crystal  symmetry  theory  avg. mh* [mₑ]
tetragonal MgCdZn2S4  I-42m, no. 121  r2SCAN+rVV10, averaged at 300 K  0.98
orthorhombic In2SnO5  Pnnm, no. 58  r2SCAN, averaged at 300 K, over all directions  1.97
monoclinic YBi15O24  Pm, no. 6  r2SCAN, averaged at 300 K, over all directions  3.99
orthorhombic NaAlO2  Pna2_1, no. 33  r2SCAN+rVV10, averaged at 300 K  4.74
stannite-type CuZn2InSe4  -  r2SCAN+rVV10, averaged at 300 K  0.78
CaGa4O7  C2/c  r2SCAN, without spin-orbit coupling, averaged at 300 K, over all directions  2.87
hexagonal AgAuAl2O4  P-6m2, no. 187  r2SCAN, averaged at 300 K, over all directions  0.73
CdAsO2Cl  P21/m  r2SCAN+rVV10, averaged at 300 K  1.86